Calculated properties

Crystal & Symmetry & System & Functional & E$_{form}$ (E$_{F}$ at midgap) [eV] \\
\hline
Ag$_{2}$BiSbSe$_{4}$ & Imma, #74 & V$_{\mathrm{Ag}}$ center, Wyckoff position 4a at (0, 0, 0), chemical potentials most favourable to the defect & r2SCAN with HSE06 band edges & -0.37 \\